RbAuH2F8 (space group C2/m) by r2SCAN+rVV10 → magnitude of the H quadrupole coupling constant 0.249 MHz, highest zero-field quadrupole resonance frequency of the H nuclei 0.187 MHz
K₄CaCl₆ (space group R3̄c, #167) by r2SCAN+rVV10 → magnitude of the Cl quadrupole coupling constant 2.63 MHz, highest zero-field quadrupole resonance frequency of the Cl nuclei 1.48 MHz
KMnTiCl₆ (space group C2/c, #15) by r2SCAN+U+rVV10 → magnitude of the Mn quadrupole coupling constant 4.38 MHz, highest zero-field quadrupole resonance frequency of the Mn nuclei 1.27 MHz, Ti-site Vzz 9.00 ×10²¹ V/m², asymmetry parameter of the electric field gradient at Ti 0.21, magnitude of the Ti quadrupole coupling constant 53.8 MHz, highest zero-field quadrupole resonance frequency of the Ti nuclei 11.5 MHz
ScIn₂Br₅ (space group C2/c, #15) by r2SCAN+rVV10 → magnitude of the In quadrupole coupling constant 71.1 MHz, highest zero-field quadrupole resonance frequency of the In nuclei 11.0 MHz
LaRuPd₂Ga₄ (space group R3̄m, #166) by r²SCAN → magnitude of the Ru quadrupole coupling constant 7.44 MHz, highest zero-field quadrupole resonance frequency of the Ru nuclei 2.23 MHz, Pd-site Vzz -1.58 ×10²¹ V/m², asymmetry parameter of the electric field gradient at Pd 0.00, magnitude of the Pd quadrupole coupling constant 25.3 MHz, highest zero-field quadrupole resonance frequency of the Pd nuclei 7.59 MHz
Ca₂Ni₃Ge₂ (space group C2/m, #12) by r²SCAN → magnitude of the Ge quadrupole coupling constant 16.8 MHz, highest zero-field quadrupole resonance frequency of the Ge nuclei 2.71 MHz
CaCo₃Ge₂ (space group P6/mmm, #191) by r²SCAN → magnitude of the Co quadrupole coupling constant 61.2 MHz, highest zero-field quadrupole resonance frequency of the Co nuclei 12.7 MHz, Ge-site Vzz -10.3 ×10²¹ V/m², asymmetry parameter of the electric field gradient at Ge 0.00, magnitude of the Ge quadrupole coupling constant 49.0 MHz, highest zero-field quadrupole resonance frequency of the Ge nuclei 8.17 MHz
CuVO(SeO₃)₂ (space group P2₁/c, #14) by r2SCAN+rVV10 → magnitude of the V quadrupole coupling constant 3.04 MHz, highest zero-field quadrupole resonance frequency of the V nuclei 0.649 MHz
NiPtTaO₆ (space group P4₂nm, #102) by r2SCAN+U → magnitude of the Ta quadrupole coupling constant 729 MHz, highest zero-field quadrupole resonance frequency of the Ta nuclei 142 MHz
BaHg₃Sb (space group I4mm, #107) by r2SCAN+rVV10 → magnitude of the Sb quadrupole coupling constant 230 MHz, highest zero-field quadrupole resonance frequency of the Sb nuclei 69.1 MHz
Mo₂FeGaN (space group P4/mmm, #123) by r²SCAN → magnitude of the N quadrupole coupling constant 1.04 MHz, highest zero-field quadrupole resonance frequency of the N nuclei 0.780 MHz
PaNi₂H₆ (space group P6/mmm, #191) by r²SCAN → magnitude of the H quadrupole coupling constant 0.017 MHz, highest zero-field quadrupole resonance frequency of the H nuclei 0.014 MHz
Sc₆MnGa₂ (space group P6̄2m, #189) by r²SCAN → magnitude of the Ga quadrupole coupling constant 44.4 MHz, highest zero-field quadrupole resonance frequency of the Ga nuclei 22.2 MHz
NbCrGaC (space group P3̄m1, #164) by r²SCAN → magnitude of the Cr quadrupole coupling constant 3.61 MHz, highest zero-field quadrupole resonance frequency of the Cr nuclei 1.81 MHz, Ga-site Vzz -14.3 ×10²¹ V/m², asymmetry parameter of the electric field gradient at Ga 0.00, magnitude of the Ga quadrupole coupling constant 59.1 MHz, highest zero-field quadrupole resonance frequency of the Ga nuclei 29.5 MHz
CaLaFeTiO6 (space group Pc) by r2SCAN+U → magnitude of the Ti quadrupole coupling constant 2.90 MHz, highest zero-field quadrupole resonance frequency of the Ti nuclei 0.574 MHz
KGd₂NbO₆ (space group C2/m, #12) by r²SCAN → magnitude of the Nb quadrupole coupling constant 68.2 MHz, highest zero-field quadrupole resonance frequency of the Nb nuclei 11.4 MHz